First-principles data

| Crystal | System | Functional | Remark | Result |
|---|---|---|---|---|
| polar orthorhombic Hf0.25Zr0.75O2 (space group 29) with cation-site La at 6.25% and compensating O vacancies on 1.56% of the O sublattice | fully relaxed (zero stress), one Zr23Hf7La2O63 SQS realization, single ferroelectric domain, Voigt axes 1 ∥ long lattice vector and 3 ∥ P counted from fluorite | HSE | not checked against measurements | piezoelectric constant d33 -1.7 pm/V; piezoelectric constant d31 -4.6 pm/V; piezoelectric constant d32 -2.7 pm/V; piezoelectric constant d15 -6.2 pm/V; piezoelectric constant d24 6.3 pm/V; piezoelectric constant d33,f of a clamped film (along c) -3.82 pm/V |
| cation-codoped polar orthorhombic ZrO2 containing Si (3.12% of cation sites) and Ti (3.12% of cation sites) | fully relaxed (zero stress), one Zr30SiTiO64 SQS realization, single ferroelectric domain, Voigt axes 1 ∥ long lattice vector and 3 ∥ P counted from fluorite | GGA-PBEsol | not checked against measurements; the polar phase is strongly distorted; functionals disagree widely | piezoelectric constant d33 -3.7 pm/V; piezoelectric constant d33,f of a clamped film (along c) -5.62 pm/V |
| wurtzite-phase GaN in which phosphorus occupies 8.33% of the anion positions | fully relaxed Ga48P4N44 supercell, single-domain | GGA-PBEsol | the same calculation in r2SCAN+rVV10 missed its lab check | piezoelectric constant d33 2.6 pm/V; piezoelectric constant d31 -1.3 pm/V; piezoelectric constant d15 -2.9 pm/V; piezoelectric constant d33,f of a clamped film (along c) 1.95 pm/V |
| cation-codoped polar orthorhombic ZrO2 containing Zn (6.25% of cation sites) and W (6.25% of cation sites) | fully relaxed (zero stress), one Zr28Zn2W2O64 SQS realization, single ferroelectric domain, Voigt axes 1 ∥ long lattice vector and 3 ∥ P counted from fluorite | r2SCAN+rVV10 | not checked against measurements | piezoelectric constant d33 -2.6 pm/V; piezoelectric constant d31 -5.7 pm/V; piezoelectric constant d32 -3.1 pm/V; piezoelectric constant d15 -4.1 pm/V; piezoelectric constant d24 9.5 pm/V; piezoelectric constant d33,f of a clamped film (along c) -5.07 pm/V |
| cation-codoped polar orthorhombic HfO2 containing Mg (3.12% of cation sites) and Mo (3.12% of cation sites) | fully relaxed (zero stress), one Hf30MgMoO64 SQS realization, single ferroelectric domain, Voigt axes 1 ∥ long lattice vector and 3 ∥ P counted from fluorite | HSE | not checked against measurements | piezoelectric constant d33 -2.0 pm/V; piezoelectric constant d31 -8.5 pm/V; piezoelectric constant d32 -1.5 pm/V; piezoelectric constant d15 -5.7 pm/V; piezoelectric constant d24 5.7 pm/V; piezoelectric constant d33,f of a clamped film (along c) -4.11 pm/V |
| polar orthorhombic (Pca21) HfO2 with Y on 6.25% of the cation sites and V on 6.25% of the cation sites | stress-free, one quasi-random Hf28Y2V2O64 cell, single domain, axis 1 the long one and 3 along the polarization as counted from fluorite | HSE | not checked against measurements; functionals disagree widely | piezoelectric constant d33 -2.2 pm/V; piezoelectric constant d33,f of a clamped film (along c) -4.98 pm/V |
| cation-codoped polar orthorhombic ZrO2 containing La (9.38% of cation sites) and V (9.38% of cation sites) | fully relaxed (zero stress), one Zr26La3V3O64 SQS realization, single ferroelectric domain, Voigt axes 1 ∥ long lattice vector and 3 ∥ P counted from fluorite | GGA-PBEsol | not checked against measurements; the polar phase is strongly distorted; uncertain, as one strain is very soft | piezoelectric constant d33 0.3 pm/V; piezoelectric constant d31 -22.4 pm/V; piezoelectric constant d32 -8.4 pm/V; piezoelectric constant d15 -17.5 pm/V; piezoelectric constant d24 18.6 pm/V |
| polar orthorhombic (Pca21) Hf0.75Zr0.25O2 with Ge on 3.12% of the cation sites | stress-free, one quasi-random Hf23Zr8GeO64 cell, single domain, axis 1 the long one and 3 along the polarization as counted from fluorite | r2SCAN+rVV10 | not checked against measurements | piezoelectric constant d33 -2.2 pm/V; piezoelectric constant d31 -4.0 pm/V; piezoelectric constant d32 -2.0 pm/V; piezoelectric constant d15 -3.8 pm/V; piezoelectric constant d24 7.5 pm/V; piezoelectric constant d33,f of a clamped film (along c) -3.93 pm/V |
| Pca21-phase ZrO2 doped with 3.12% La and 3.12% Sc (cation-site basis) and containing 1.56% compensating O vacancies (O-site basis) | fully relaxed (zero stress), one Zr30LaScO63 SQS realization, single ferroelectric domain, Voigt axes 1 ∥ long lattice vector and 3 ∥ P counted from fluorite | LDA | not checked against measurements | piezoelectric constant d33 -3.7 pm/V; piezoelectric constant d31 0.1 pm/V; piezoelectric constant d32 -3.9 pm/V; piezoelectric constant d15 -1.7 pm/V; piezoelectric constant d24 8.6 pm/V; piezoelectric constant d33,f of a clamped film (along c) -4.97 pm/V |
| Ca-doped wurtzite ZnS with Ca on 8.33% of cation sites | σ = 0, monodomain, single SQS configuration, Zn44Ca4S48 | LDA | not checked against measurements | piezoelectric constant d33 8.6 pm/V; piezoelectric constant d31 -3.6 pm/V; piezoelectric constant d15 -4.9 pm/V; piezoelectric constant d33,f of a clamped film (along c) 5.29 pm/V |
| polar orthorhombic (Pca21) ZrO2 with Ge on 6.25% of the cation sites and Ce on 6.25% of the cation sites | stress-free, one quasi-random Zr28Ge2Ce2O64 cell, single domain, axis 1 the long one and 3 along the polarization as counted from fluorite | GGA-PBEsol | not checked against measurements; uncertain, as one strain is very soft | piezoelectric constant d33 -4.4 pm/V; piezoelectric constant d31 -1.9 pm/V; piezoelectric constant d32 -4.9 pm/V; piezoelectric constant d15 -7.2 pm/V; piezoelectric constant d24 21.9 pm/V |
| silicon-doped Hf0.75Zr0.25O2 in the polar Pca2_1 phase, Si on 6.25% of cation sites | fully relaxed (zero stress), one Hf23Zr7Si2O64 SQS realization, single ferroelectric domain, Voigt axes 1 ∥ long lattice vector and 3 ∥ P counted from fluorite | HSE | not checked against measurements; uncertain, as one strain is very soft | piezoelectric constant d33 -7.7 pm/V; piezoelectric constant d31 -19.8 pm/V; piezoelectric constant d32 2.2 pm/V; piezoelectric constant d15 -47.4 pm/V; piezoelectric constant d24 5.2 pm/V |